DFT results

SrHOBr (P6$_{3}$mc), on the lattice of SrHOCl by r2SCAN+D3(BJ) => mean electron effective mass 0.36 m_e